DFT results

crystal & system & functional & remark & segregation energy relative to a substitutional site in bulk Cu (negative = favorable segregation) [eV] \\
\hline
ruthenium at the Σ27 (115)[1-10] symmetric tilt boundary in face-centered cubic copper & X_Cu substitutional at the GB, distance to GB plane 0.3 Å, one X atom per 1.00 nm² & r2SCAN meta-GGA & this method missed its lab check & 0.07 \\